| formula | space group | system | method | Seebeck coefficient at 300 K and a carrier concentration of 1e+18 cm⁻³ [uV/K] | Seebeck coefficient at 300 K and a carrier concentration of 1e+19 cm⁻³ [uV/K] | Seebeck coefficient at 300 K and a carrier concentration of 1e+20 cm⁻³ [uV/K] | Seebeck coefficient at 300 K and a carrier concentration of 1e+21 cm⁻³ [uV/K] |
|---|---|---|---|---|---|---|---|
| Ba2YAuO6 | Fm-3m | holes | r2SCAN+SOC | 720 | 522 | 325 | 143 |